Simulation summary

r2SCAN meta-GGA predicts that an O atom (neighbours Zn at 1.97 Å (which has 3 O), Zn at 2.06 Å (4 O), In at 2.13 Å (5 O), In at 2.28 Å (5 O); 5.88 Å from the defect) at an O vacancy (charge +1; the missing O was bonded to 2 In, 1 Ga and 1 Zn; nearest metals Ga at 1.9 Å, Zn at 2.4 Å, In at 2.7 Å, In at 2.8 Å and Zn at 3.4 Å) in low-density a-InGaZnO4 model with ρ = 4.75 g·cm⁻³ (remark: not checked against measurements; a learned potential made the glass; this form is never the stable one in HSE06) has an isotropic ¹⁷O hyperfine constant a_iso of -54.8 MHz, a smallest-magnitude principal value of the ¹⁷O hyperfine tensor of -39.8 MHz, an oxygen-17 principal hyperfine parameter A of intermediate magnitude of -39.9 MHz and a largest-magnitude ¹⁷O A-tensor principal component of -84.6 MHz.